[r2SCAN] ZrSi2 [Cmcm, #63], +1% biaxial strain parallel to (010): density of states N(E) averaged over approximately EF ± 0.2 eV = 0.231 states/eV per atom, strain energy per atom = 2.991 meV/atom, half-trace of the in-plane stress tensor (compression negative) = 2.860 GPa
[PBEsol] K2PdMg2Cl8 [C2/m]: E_form = -1.6 eV per atom